{"formula": "α-tellurium dioxide", "case": "point defect Bi_Te, site fraction 1/8", "xc": "r2SCAN meta-GGA", "computed max. energy gap near E_F [eV]": 3.121, "computed energy gap between occupied and unoccupied states [eV]": 0.000, "experiment": "undoped TeO2 (P41212): optical gap = 3.5 eV"}
{"formula": "NbNi2Al3", "sg": "P4/mmm", "xc": "HSE06 hybrid DFT", "remark": "doubtful: it includes the strain energy of another functional's geometry", "enthalpy of formation [eV per atom]": -0.64}